rev-vdW-DF2 run on monoclinic BiMnTe₃ (C2/m) finished: average distance from the Te site to its 2 nearest neighbors = 2.682 Å